Simulation summary

At the r2SCAN+rVV10 level, a neutral S atom on As's site in β phase of the clean GaAs(001)-c(4×4) surface (1.28 nm² cell) (remark: includes a rearrangement of the surface) shows a mean length of the S atom's bonds to the host (in the second atomic layer (a fourfold site next to two anions)) of 2.38 Å and a mean length of the S atom's bonds to the host (in the second atomic layer (a threefold site next to one anion)) of 2.28 Å.
According to r2SCAN+rVV10, a neutral S atom on N's site in clean InN(0001)-(2×2) with In adatoms (1.30 nm² cell) (remark: the polar slab has an unscreened field) has a bond length averaged over all bonds from a second-atomic-layer S atom to the host lattice of 2.65 Å, a mean S-host bond length, fourth atomic layer of 2.52 Å and an average bond length between a S atom in the sixth atomic layer and its host neighbors of 2.49 Å.